r2SCAN run on Ba2Ir3PdSb4 (P-4m2) finished: reflectivity at 450 nm = 36 %, reflectivity at 550 nm = 40 %, reflectivity at 633 nm = 45 %, reflectivity at 650 nm = 48 %
r2SCAN run on Zr3RhN (Cmcm) finished: reflectivity at 450 nm = 43 %, reflectivity at 550 nm = 50 %, reflectivity at 633 nm = 56 %, reflectivity at 650 nm = 57 %
r2SCAN run on Ca3Mg3In2 (P-62m) finished: reflectivity at 450 nm = 63 %, reflectivity at 550 nm = 66 %, reflectivity at 633 nm = 72 %, reflectivity at 650 nm = 73 %
r2SCAN+rVV10 run on NbSe3 (P21/m) finished: reflectivity at 450 nm = 44 %, reflectivity at 550 nm = 40 %, reflectivity at 633 nm = 39 %, reflectivity at 650 nm = 40 %
r2SCAN run on La2RhAuZn (P21/m) finished: reflectivity at 450 nm = 49 %, reflectivity at 550 nm = 49 %, reflectivity at 633 nm = 52 %, reflectivity at 650 nm = 53 %
r2SCAN run on LaPdSbH (P3m1) finished: reflectivity at 450 nm = 38 %, reflectivity at 550 nm = 35 %, reflectivity at 633 nm = 29 %, reflectivity at 650 nm = 28 %
r2SCAN run on Ca4Zn3Al (R-3m) finished: reflectivity at 450 nm = 60 %, reflectivity at 550 nm = 55 %, reflectivity at 633 nm = 47 %, reflectivity at 650 nm = 47 %
r2SCAN run on ScAg2Al (P63/mmc) finished: reflectivity at 450 nm = 49 %, reflectivity at 550 nm = 51 %, reflectivity at 633 nm = 51 %, reflectivity at 650 nm = 50 %
r2SCAN run on BaAg6Sb2 (P4/mmm) finished: reflectivity at 450 nm = 49 %, reflectivity at 550 nm = 47 %, reflectivity at 633 nm = 43 %, reflectivity at 650 nm = 43 %
r2SCAN+rVV10 run on CaMgBi2 (P4/nmm) finished: reflectivity at 450 nm = 48 %, reflectivity at 550 nm = 39 %, reflectivity at 633 nm = 31 %, reflectivity at 650 nm = 30 %
r2SCAN run on Mg3Cu4Ge4 (Immm) finished: reflectivity at 450 nm = 52 %, reflectivity at 550 nm = 51 %, reflectivity at 633 nm = 51 %, reflectivity at 650 nm = 52 %
r2SCAN run on TaO2 (Pbca) finished: reflectivity at 450 nm = 25 %, reflectivity at 550 nm = 36 %, reflectivity at 633 nm = 45 %, reflectivity at 650 nm = 45 %
r2SCAN run on RuPtGa2 (P4/mmm) finished: reflectivity at 450 nm = 45 %, reflectivity at 550 nm = 51 %, reflectivity at 633 nm = 50 %, reflectivity at 650 nm = 50 %
r2SCAN run on LaAg2Sn (Fm-3m) finished: reflectivity at 450 nm = 49 %, reflectivity at 550 nm = 53 %, reflectivity at 633 nm = 60 %, reflectivity at 650 nm = 61 %
r2SCAN run on SrY5Ag6 (Cmmm) finished: reflectivity at 450 nm = 37 %, reflectivity at 550 nm = 34 %, reflectivity at 633 nm = 52 %, reflectivity at 650 nm = 56 %
r2SCAN run on Sc3InSn2 (C2/c) finished: reflectivity at 450 nm = 55 %, reflectivity at 550 nm = 54 %, reflectivity at 633 nm = 54 %, reflectivity at 650 nm = 54 %